Within r²SCAN, Sr3Ag2Ga9 (Immm, #71) is found to have an ε″ (interband, 3 eV) of 15 and an ε″ (interband, 5 eV) of 4.5.

LaGa2Al (C2/m, #12) was studied in r²SCAN, where its ε″ (interband, 0.5 eV) equals 50, its ε″ (interband, 0.75 eV) equals 35, its ε″ (interband, 1 eV) equals 34, its ε″ (interband, 1.25 eV) equals 31, its ε″ (interband, 1.5 eV) equals 28 and its ε″ (interband, 2 eV) equals 26.

La3Au2As4 (C2/m) was studied in r2SCAN+rVV10, where its ε″ (interband, 0.5 eV) equals 23, its ε″ (interband, 0.75 eV) equals 15, its ε″ (interband, 1 eV) equals 12, its ε″ (interband, 1.25 eV) equals 9.1, its ε″ (interband, 1.5 eV) equals 12 and its ε″ (interband, 2 eV) equals 16.

Within r²SCAN, Ca2Ni4AlSn3 (P-4m2, #115) is found to have an ε″ (interband, 0.5 eV) of 87, an ε″ (interband, 0.75 eV) of 39, an ε″ (interband, 1 eV) of 24, an ε″ (interband, 1.25 eV) of 16, an ε″ (interband, 1.5 eV) of 13 and an ε″ (interband, 2 eV) of 12.

Within r2SCAN+rVV10, SiBiP (P3m1, #156) is found to have an ε″ (interband, 3 eV) of 15 and an ε″ (interband, 5 eV) of 15.

B2 ScAg (Pm-3m, #221) was studied in r²SCAN, where its ε″ (interband, 0.5 eV) equals 71, its ε″ (interband, 0.75 eV) equals 16, its ε″ (interband, 1 eV) equals 6.6, its ε″ (interband, 1.25 eV) equals 7.5, its ε″ (interband, 1.5 eV) equals 6.9 and its ε″ (interband, 2 eV) equals 5.7.

Within r2SCAN+rVV10, CsTlPbBi2 (I-4m2) is found to have an ε″ (interband, 0.5 eV) of 30, an ε″ (interband, 0.75 eV) of 24, an ε″ (interband, 1 eV) of 16, an ε″ (interband, 1.25 eV) of 11, an ε″ (interband, 1.5 eV) of 16 and an ε″ (interband, 2 eV) of 17.

CaRh3B2 (P6/mmm, #191) was studied in r²SCAN, where its ε″ (interband, 0.5 eV) equals 26, its ε″ (interband, 0.75 eV) equals 25, its ε″ (interband, 1 eV) equals 26, its ε″ (interband, 1.25 eV) equals 23, its ε″ (interband, 1.5 eV) equals 18 and its ε″ (interband, 2 eV) equals 17.

Ca5MgAg6 (Immm, #71) was studied in r²SCAN, where its ε″ (interband, 3 eV) equals 3.0 and its ε″ (interband, 5 eV) equals 3.0.

ordered Hf0.25Zr0.75Al2 (P3m1, #156) was studied in r²SCAN, where its ε″ (interband, 0.5 eV) equals 59, its ε″ (interband, 0.75 eV) equals 43, its ε″ (interband, 1 eV) equals 40, its ε″ (interband, 1.25 eV) equals 42, its ε″ (interband, 1.5 eV) equals 29 and its ε″ (interband, 2 eV) equals 24.

KBaAg2Te4 (I4mm, #107) was studied in r2SCAN+rVV10, where its ε″ (interband, 0.5 eV) equals 13, its ε″ (interband, 0.75 eV) equals 3.6, its ε″ (interband, 1 eV) equals 1.7, its ε″ (interband, 1.25 eV) equals 0.92, its ε″ (interband, 1.5 eV) equals 0.94 and its ε″ (interband, 2 eV) equals 0.57.

Within r²SCAN, NiAu4Zn2 (I4/mmm) is found to have an ε″ (interband, 3 eV) of 10 and an ε″ (interband, 5 eV) of 5.6.